Simulation summary

[r²SCAN] orthorhombic HfRuSi in Ima2, orthorhombic: shear modulus G = 121 GPa, Young modulus = 305 GPa
[r²SCAN+rVV10] tetragonal In₄SbSe₃ in I4/mmm, tetragonal: shear modulus G = 27 GPa, Young modulus = 70 GPa
[r²SCAN] hexagonal YFe₂ in P6₃/mmc, hexagonal: shear modulus G = 23 GPa, Young modulus = 63 GPa
[r²SCAN+U] triclinic MgV₄O₁₀ in P1̄, triclinic: shear modulus G = 27 GPa, Young modulus = 72 GPa
[r²SCAN+rVV10] tetragonal In₂AlAs₃ in I4̄m2, tetragonal: shear modulus G = 33 GPa, Young modulus = 85 GPa
[r²SCAN] FeCo5Al4 in R-3m: shear modulus G = 94 GPa, Young modulus = 241 GPa
[r²SCAN+rVV10] trigonal CuCrAs₂S₆ in P3̄1c, trigonal: shear modulus G = 18 GPa, Young modulus = 46 GPa
[PBEsol] monoclinic V₃MoC in C2/m, monoclinic: shear modulus G = 110 GPa, Young modulus = 285 GPa
[r²SCAN] monoclinic Co₃AlSi₅ in C2/c, monoclinic: shear modulus G = 63 GPa, Young modulus = 169 GPa
[PBEsol] orthorhombic TaNiGe in Pnma, orthorhombic: shear modulus G = 84 GPa, Young modulus = 223 GPa
[r²SCAN] alpha-quartz-type GaAsO4 in P3121: shear modulus G = 23 GPa, Young modulus = 57 GPa
[r²SCAN+rVV10] cubic In₇GaSb₈ in F4̄3m, cubic: shear modulus G = 23 GPa, Young modulus = 60 GPa
[r²SCAN+rVV10] tetragonal CoCd₄In₇Sn₄As₁₆ in I4̄, tetragonal: shear modulus G = 24 GPa, Young modulus = 63 GPa
[r²SCAN] Zr2CN in R-3m: shear modulus G = 177 GPa, Young modulus = 428 GPa
[r²SCAN] Zn2Ni3SbO8 in R-3m: shear modulus G = 69 GPa, Young modulus = 184 GPa
[r²SCAN] CaBi2Nb2O9 in Cmc21: shear modulus G = 57 GPa, Young modulus = 137 GPa
[r²SCAN+rVV10] cubic Cs₂Sr₂(CO₃)₃ in I2₁3, cubic: shear modulus G = 21 GPa, Young modulus = 54 GPa
[r²SCAN] monoclinic YIrO₄ in P2₁/c, monoclinic: shear modulus G = 54 GPa, Young modulus = 146 GPa
[r²SCAN] orthorhombic ZnGaPS in Pmn2₁, orthorhombic: shear modulus G = 45 GPa, Young modulus = 115 GPa
[r²SCAN] triclinic Li₂V₂Si₅O₁₃ in P1̄, triclinic: shear modulus G = 48 GPa, Young modulus = 122 GPa
[r²SCAN] rhombohedral Y₂Ni₂Cu₁₅ in R3̄m, rhombohedral: shear modulus G = 57 GPa, Young modulus = 149 GPa
[r²SCAN+rVV10] hexagonal Zr₁₀Ga₃Sb₃ in P6̄2m, hexagonal: shear modulus G = 66 GPa, Young modulus = 167 GPa
[r²SCAN+rVV10] tetragonal Mg₃Pd₄Si in I4/mmm, tetragonal: shear modulus G = 34 GPa, Young modulus = 94 GPa
[r²SCAN] orthorhombic Ta₂Rh₅Ga in Pbam, orthorhombic: shear modulus G = 118 GPa, Young modulus = 307 GPa